Calculated properties

formula  system  theory  remark  result
otherwise clean Ge(001)-2×1 under −3.0% in-plane strain  reaction H* + H* → H2(g) (recombinative desorption) at neighbouring atoms of two dimers in one row (Ge-H and Ge-H), cell cross-section 2.41 nm² parallel to the surface  r2SCAN+rVV10  not checked against measurements; a state with two lone dangling bonds may have a lower, spin-polarized form  reaction energy ΔEr to the isolated products 0.83 eV; E_rxn, adsorbed final state, no desorption 1.04 eV
dissociation of adsorbed CH2CHCHC into adsorbed CHCHCHC and H on Ru(0001)  -  optB88-vdW//rev-vdW-DF2  not checked against measurements  ΔrE for separately adsorbed species -0.31 eV
C2H6_ad → 2 CH3_ad on Ni(111)  -  r2SCAN+rVV10//rev-vdW-DF2  not checked against measurements  ΔrE for separately adsorbed species -0.12 eV
*AlFI → *AlI + *F on the Al/Ni-terminated NiAl(110) facet  -  RPBE//rev-vdW-DF2  this method puts whole depositions too far uphill  ΔrE for separately adsorbed species 0.63 eV